CaSrS2O8 in No. 148, uniaxial strain ∥ [0001]: -0.8% by HSE -> cell parameter a 4.986 angstrom, length of lattice vector c 21.82 angstrom, density ρ 3.391 g cm⁻³, avg. NN distance r_NN 1.654 angstrom, distance from oxygen to the closest atom in its first coordination shell 1.465 angstrom, distance from oxygen to the furthest atom in its first coordination sphere 1.468 angstrom